Calculated properties

silicon titanium aluminum oxide glass (Si0.79Ti0.13Al0.08O1.96) was studied in r²SCAN (remark: a learned potential made the glass), where its ε(0) equals 4.700.